Computed values

Compound; Space group; Theory; Formation enthalpy [eV/atom]
orthorhombic Cs₅SiP₃; Pnma, No. 62; r2SCAN+rVV10; -0.58